| Crystal | Space group | Method | Remark | Energy of mixing from InGaSSe and InGaSTe in the P-6m2 structure [meV/atom] |
|---|---|---|---|---|
| trigonal In2Ga2S2TeSe | P31m, trigonal | LDA | doubtful: it includes the strain energy of another functional's geometry | 1.123 |
| trigonal In6Ga6S6Te5Se | P31m, trigonal | LDA | doubtful: it includes the strain energy of another functional's geometry | -0.038 |